First-principles data

formula; space group; method; remark; energy of formation [eV per atom]; expt.
CsRbAuBr4; No. 47; LDA; doubtful: it includes the strain energy of another functional's geometry; -1.32; -
K2NaP; No. 194; HSE06; -; -0.30; -
BaAgSbO4; P-42c; PBEsol+D3; doubtful: it includes the strain energy of another functional's geometry; -1.37; -
HfV4C5; R-3m; SevenNet-l3i5 (machine-learned potential); -; -0.53; -
TaZrCN; R-3m; r²SCAN; -; -1.26; -
MgMn5Se6; P-62m; HSE06; doubtful: two programs disagree under PBEsol; -1.06; -
ScInGa2O6; No. 44; MACE-MPA-0 (machine-learned potential); -; -2.35; -
BaYLiTe3; P21/m; WC; doubtful: it includes the strain energy of another functional's geometry; -1.53; -
Y2ZrC3; No. 164; RPA@r2SCAN; -; -0.43; -
tetragonal TiRh; -; BLYP; -; -0.76; TiRh (phase not stated): formation enthalpy -143 kJ/mol (calorimetry at 1400 K, high-temperature mixing calorimetry)
PbMg2Se2Te; No. 156; r²SCAN; -; -1.03; -
Mn4Co3Pt; No. 123; LDA; -; 0.10; -
2H-LiTaS2; No. 194; optB88-vdW; -; -1.51; -
IrNi5; No. 12; PET-OMat-S (machine-learned potential); -; 0.01; -
TiAgNiGa; F-43m; PET-OMat-S (machine-learned potential); -; -0.22; -
LaAuAg; No. 107; MACE-MPA-0 (machine-learned potential); -; -0.54; -
PtAg15; No. 187; r²SCAN; -; 0.00; -
Ba2Sb3AsP2; No. 1; PBEsol; -; -0.54; -
BaPd2O4; No. 11; mBEEF; doubtful: it includes the strain energy of another functional's geometry; -1.29; -
NaAu3VTe4; No. 215; SevenNet-0 (machine-learned potential); -; -0.32; -
Fe2Pt3Ni2; No. 8; r²SCAN; -; -0.16; -
RbAuTeSe2; No. 15; PET-OMat-S+D3(BJ) (machine-learned potential); -; -0.44; -
Hf3NbC2Si2; No. 187; PET-MAD-S 1.6 (machine-learned potential); -; -0.81; -
PdNi2Cu2In; No. 156; HSE06; doubtful: it includes the strain energy of another functional's geometry; -0.08; -